Calculated properties

[PBE0-D3(BJ)//ωB97X-D3(BJ)] reactant complex of the gas-phase reaction Ru(dmbd)(CO)2 + Si(NH2)(OSiH3)3 → RuH(NHSi(OSiH3)3)(dmbd)(CO)2, singlet; second reactant: a molecular model of an amino group on oxide; surface modeled: silicon oxynitride; dmbd: 2,3-dimethylbutadiene (remark: not checked against measurements): enthalpy relative to the separated reactants at 298 K = -101.1 kJ mol⁻¹
[ωB97M-V//ωB97X-D3(BJ)] the product complex of the gas-phase ligand exchange TaF5 + AlH3 → TaHF4 + AlH2F, singlet (remark: not checked against measurements): enthalpy relative to the separated reactants at 298 K = -144.9 kJ mol⁻¹
[ωB97M-V//ωB97X-D3(BJ)] the reactant complex of the gas-phase ligand exchange Rh(acac)(cod) + Zn(C2H5)2 → Rh(C2H5)(cod) + Zn(C2H5)(acac), singlet; acac: acetylacetonate, cod: 1,5-cyclooctadiene (remark: not checked against measurements): enthalpy relative to the separated reactants at 298 K = -41.1 kJ mol⁻¹
[PBE0-D3(BJ)//ωB97X-D3(BJ)] reactant complex of the gas-phase oxygen transfer Ir(MeCp) + N2O → IrO(MeCp) + N2, triplet spin state (remark: not checked against measurements; strong spin-orbit coupling is left out): enthalpy relative to the separated reactants at 298 K = -143.3 kJ mol⁻¹
[ωB97M-V//ωB97X-D3(BJ)] reactant complex of the gas-phase abstraction Ru(EtCp)2 + CH3 → Ru(cyclo[C(CH2CH2)CHCHCHCH])(EtCp) + CH4, multiplicity: doublet (remark: not checked against measurements): enthalpy relative to the separated reactants at 298 K = -5.1 kJ mol⁻¹
[PBE0-D3(BJ)//ωB97X-D3(BJ)] reactant complex of the gas-phase reaction Hf(CH3O)(MeCp)2(CH3) + SiH3NHSiH3 → Hf(N(SiH3)2)(MeCp)2(CH3) + CH3OH, singlet; second reactant: a molecular model of an imide bridge; surface modeled: silicon nitride (remark: not checked against measurements): enthalpy relative to the separated reactants at 298 K = -33.0 kJ mol⁻¹
[PBE0-D3(BJ)//ωB97X-D3(BJ)] the product complex of the gas-phase reaction MoF6 + SiH(NH2)3 → MoHF5 + SiF(NH2)3, singlet; second reactant: a molecular model of a hydride on nitride; surface modeled: silicon nitride (remark: not checked against measurements): enthalpy relative to the separated reactants at 298 K = -140.6 kJ mol⁻¹
[PBE0-D3(BJ)//ωB97X-D3(BJ)] product complex (PC) for the ligand exchange AlF3(g) + AlH(CH3)2(g) → AlHF2(g) + Al(CH3)2F(g), singlet spin state (remark: not checked against measurements): enthalpy relative to the separated reactants at 298 K = -217.4 kJ mol⁻¹
[r²SCAN-D4//ωB97X-D3(BJ)] the reactant complex of the gas-phase abstraction Ru(EtCp)(dmpd) + OH → Ru(CH3C(CH2)CHC(CH2)CH2)(EtCp) + H2O, doublet; dmpd: 2,4-dimethylpentadienyl (remark: not checked against measurements): enthalpy relative to the separated reactants at 298 K = -129.2 kJ mol⁻¹
[ωB97M-V//ωB97X-D3(BJ)] product complex (PC) for the ligand exchange NbF5(g) + SiH(CH3)3(g) → NbHF4(g) + SiF(CH3)3(g), singlet spin state (remark: not checked against measurements): enthalpy relative to the separated reactants at 298 K = -37.4 kJ mol⁻¹
[r²SCAN-D4//ωB97X-D3(BJ)] product complex (PC) for the ligand exchange TiCl4(g) + Al(C2H5)3(g) → Ti(C2H5)Cl3(g) + Al(C2H5)2Cl(g), singlet spin state (remark: not checked against measurements): enthalpy relative to the separated reactants at 298 K = -88.8 kJ mol⁻¹
[PBE0-D3(BJ)//ωB97X-D3(BJ)] an intermediate of the gas-phase ligand exchange AlF3 + TiCl4 → AlClF2 + TiCl3F, singlet, with both the old and the new bonds (remark: not checked against measurements): enthalpy relative to the separated reactants at 298 K = -90.3 kJ mol⁻¹
[PW6B95-D3(BJ)//ωB97X-D3(BJ)] the product complex of the gas-phase oxygen transfer RhCl(PF3) + N2O → RhOCl(PF3) + N2, triplet (remark: not checked against measurements): enthalpy relative to the separated reactants at 298 K = -177.1 kJ mol⁻¹
[r²SCAN-D4//ωB97X-D3(BJ)] intermediate of the gas-phase protolysis Ru(EtCp)(dmpd) + HCl → Ru(EtCp)Cl + Hdmpd, singlet, whose only reacting bonds are the old Ru-C and the new H-C; Hdmpd: 2,4-dimethyl-1,3-pentadiene, dmpd: 2,4-dimethylpentadienyl (remark: not checked against measurements): enthalpy relative to the separated reactants at 298 K = 17.8 kJ mol⁻¹
[PW6B95-D3(BJ)//ωB97X-D3(BJ)] complex formed between HfI4 and SiH(OSiH3)3 in the gas phase before they react to yield HfHI3 and SiI(OSiH3)3, singlet; second reactant: a molecular model of a hydride; surface modeled: silica (remark: not checked against measurements): enthalpy relative to the separated reactants at 298 K = -49.6 kJ mol⁻¹
[PW6B95-D3(BJ)//ωB97X-D3(BJ)] the reactant complex of the gas-phase reaction MoO2Br2 + Si(OOH)(OSiH3)3 → MoO2(OOSi(OSiH3)3)Br + HBr, singlet; second reactant: a molecular model of a hydroperoxide; surface modeled: silica (remark: not checked against measurements): enthalpy relative to the separated reactants at 298 K = -52.3 kJ mol⁻¹